At the HSE06 level, orthorhombic KCuZrF7 in Cmcm, No. 63 shows a maximum absolute site-projected moment within Cu spheres of 0.82 μ_B.
At the r2SCAN+SOC level, monoclinic Na2CeGeTe4 in P2/m, No. 10 shows a valence-band spin splitting of 0.00 meV, a spin-splitting parameter α of the valence band of 0.00 eV Å, an energy separation of the spin-split conduction bands of 0.00 meV and a spin-splitting coefficient αCB of 0.00 eV Å.